Computed values

Ru diffusion along the coincidence interface of Ir(111) with Ti-terminated TiN(111), matched at 16:13 surface cells, rotated by 13.9°, TiN strained by 0.8% and 0.8% by DFT (PBEsol) (remark: the same calculation in r2SCAN missed its lab check; an idealized interface) → relative stability of substitutional Ru (energy above the lowest-energy Ru state there) 0.00 eV